Calculated properties

With DD-PBE0, we obtain for F on O's site in amorphous In-Zn oxide (In:Zn = 1:3) (at an O site originally bonded to Zn at 1.95 Å, Zn at 1.99 Å, Zn at 2.04 Å, In at 2.08 Å) (remark: a learned potential made the glass; not checked against measurements; one site in one model; one of its charges may have a lower form; may include the glass's own relaxation; the ion has left its site, so it's more like an interstitial near a neutral vacancy; includes a lasting rearrangement of the glass) a (−/+) charge transition level below the CBM of -0.69 eV.
With DFT (r2SCAN), we obtain for Ta at the Ir(111)/TiN(111) coincidence interface with N-terminated TiN (most favourable interstitial site, a single solute atom per 1.02 nm², 16:13 in-plane cell ratio, misoriented by 13.9°, TiN strained 0.8%/0.8%) (remark: not checked against measurements; an idealized interface, with no sites tried inside the TiN) an energy change on moving the solute from a substitutional site in bulk Ir to the segregation site of -1.21 eV.